First-principles data

[r2SCAN+rVV10] YVSe2S2 [No. 2]: electron effective mass along [010] = 1.1 m_0, electron effective mass at 4° from the normal to the bc plane = 2.5 m_0, electron effective mass at 3° from the normal to the ab plane = 43 m_0